Q: What does r2SCAN+U give for Zn2FeScO5 (Pnnm)?
A: The formation enthalpy is -2.3 eV atom⁻¹.

Task: estimate the r²SCAN result for Hf2Zr2CrFeAl6 (P-3m1).
Answer: formation enthalpy -0.5 eV atom⁻¹

Task: estimate the r²SCAN result for KVTe2 (Cmcm).
Answer: formation enthalpy -0.8 eV atom⁻¹

Q: What does GGA-PBEsol give for Ca2Nb2O6F (Fd-3m)?
A: The formation enthalpy is -3.0 eV atom⁻¹.

Q: What does r2SCAN+rVV10 give for Pd2S (P4/mmm) (NM calculation)?
A: The formation enthalpy is -0.1 eV atom⁻¹.

Q: What does r²SCAN give for CrGe3 (Pmma)?
A: The formation enthalpy is 0.1 eV atom⁻¹.

Task: estimate the r2SCAN+rVV10 result for AgSbTe3 (R-3m).
Answer: formation enthalpy 0.0 eV atom⁻¹

Q: What does r²SCAN give for Na2TcPb (P4/nmm)?
A: The formation enthalpy is -0.1 eV atom⁻¹.

Q: What does r²SCAN give for Mg3Be2(CN2)5 (C2/m)?
A: The formation enthalpy is -0.6 eV atom⁻¹.

Task: estimate the r²SCAN result for Ti2RhCu2Ge2Si2 (P4/mmm).
Answer: formation enthalpy -0.2 eV atom⁻¹

Q: What does r²SCAN give for Ta2MoN5 (Pnn2)?
A: The formation enthalpy is -0.9 eV atom⁻¹.

Task: estimate the r²SCAN result for Ba2CaIrO6 (Fm-3m).
Answer: formation enthalpy -2.4 eV atom⁻¹

Task: estimate the r²SCAN result for TiMo2In (I4/mmm).
Answer: formation enthalpy -0.1 eV atom⁻¹

Task: estimate the r²SCAN result for CaBi2SiO6 (P21/c).
Answer: formation enthalpy -2.2 eV atom⁻¹

Q: What does r²SCAN give for Y3B (Cmcm)?
A: The formation enthalpy is -0.2 eV atom⁻¹.

Task: estimate the r²SCAN result for FrWCl7 (P21).
Answer: formation enthalpy -1.3 eV atom⁻¹